Simulation summary

wurtzite-type AlN with zinc substituted on 8.33% and titanium on 8.33% of the cation sites, (0001) film, biaxial strain ε = +2%, one quasi-random cation arrangement in an Al₄₀Zn₄Ti₄N₄₈ cell / r2SCAN+rVV10 (remark: not checked against measurements) / open-circuit longitudinal sound velocity along the c axis 9.56 km/s
hexagonal wurtzite AlN with a cation-site Be fraction of 2.08% and an anion-site O fraction of 2.08%, zero stress, one Al₄₇BeN₄₇O special quasirandom structure (SQS) / HSE06 / open-circuit longitudinal sound velocity along the c axis 11.17 km/s